Simulation summary

Rb2PdI6 (Fm-3m), (111) surface, 6.4 Å film
functional: PBEsol
ionisation energy: 5.44 eV

LaYS3 (P21/m), (100) surface, 15.6 Å film
functional: r2SCAN
ionisation energy: 5.78 eV

Sr2PtH6 (Cmce), (110) surface, 7.7 Å film
functional: PBEsol
ionisation energy: 3.82 eV

AgScP₂Se₆, Te substituting for Se in a sheet, 1 out of 18
functional: HSE06
ionisation energy: 6.20 eV

α-HGaO2 (Pnma), (010) surface, 7.4 Å film
functional: rev-vdW-DF2
ionisation energy: 6.85 eV

SrBaTe₂ (112̄0) (R3m), slab thickness = 9.4 Å
functional: HSE06
ionisation energy: 4.69 eV

Mn₂GeO₄, (010) film, approximately 14 Å thick, with Zn on the outermost Mn sites
functional: r2SCAN
ionisation energy: 4.73 eV

MnTlCl₃ (001) (Pnma), slab thickness = 7.2 Å
functional: HSE12s
ionisation energy: 7.15 eV